Simulation summary

DFT (r2SCAN) run on Zr3CSe3 (P21/m) finished: DOS(E_F) = 0.24 per eV per atom
DFT (r2SCAN) run on In2Zn3Y3 (Cmcm) finished: DOS(E_F) = 0.61 per eV per atom
DFT (r2SCAN) run on WRh4Pt4 (I4/mmm) finished: DOS(E_F) = 0.92 per eV per atom
DFT (r2SCAN) run on Ga2PtIrFe2Ti2 (P-4m2) finished: DOS(E_F) = 0.27 per eV per atom
DFT (r2SCAN) run on Al5FeLa (P4/mmm) finished: DOS(E_F) = 0.26 per eV per atom
DFT (r2SCAN) run on NbTh2B6C3 (P6/mmm) finished: DOS(E_F) = 0.23 per eV per atom
DFT (r2SCAN) run on Al3NiMg2 (P63/mmc) finished: DOS(E_F) = 0.29 per eV per atom
DFT (r2SCAN) run on Al3CuHf3Si2 (P-62m) finished: DOS(E_F) = 0.20 per eV per atom
DFT (r2SCAN) run on ordered ScCd0.2Zn0.8 (P4/mmm) finished: DOS(E_F) = 0.78 per eV per atom
DFT (r2SCAN) run on BiInTi (Fddd) finished: DOS(E_F) = 0.67 per eV per atom
DFT (r2SCAN) run on ScHf2NiCu2Al3 (Amm2) finished: DOS(E_F) = 0.51 per eV per atom
DFT (r2SCAN) run on AgY2Si (Amm2) finished: DOS(E_F) = 0.51 per eV per atom
DFT (r2SCAN) run on IrMn5V6 (Immm) finished: DOS(E_F) = 0.53 per eV per atom
DFT (r2SCAN) run on CaMoB4 (P6/mmm) finished: DOS(E_F) = 0.19 per eV per atom
DFT (r2SCAN) run on LaAgAuSn (F-43m) finished: DOS(E_F) = 0.41 per eV per atom
DFT (r2SCAN) run on Mo3Ta (P4/nmm) finished: DOS(E_F) = 0.36 per eV per atom
DFT (r2SCAN) run on PtRuLa4 (C2/c) finished: DOS(E_F) = 0.93 per eV per atom
DFT (r2SCAN) run on Al2Nb4C (Fd-3m) finished: DOS(E_F) = 0.29 per eV per atom
DFT (r2SCAN) run on Ir3Ru2 (C2/c) finished: DOS(E_F) = 0.92 per eV per atom
DFT (r2SCAN) run on ZnCu4La (F-43m) finished: DOS(E_F) = 0.53 per eV per atom
DFT (r2SCAN) run on FeMgGe4 (I4/mcm) finished: DOS(E_F) = 0.19 per eV per atom
DFT (r2SCAN) run on Mg6In12Ga (R-3) finished: DOS(E_F) = 0.42 per eV per atom
DFT (r2SCAN) run on ZnCu2Ti (F-43m) finished: DOS(E_F) = 0.44 per eV per atom
r2SCAN+rVV10 run on Bi4SnIn4 (I4/m) finished: DOS(E_F) = 0.56 per eV per atom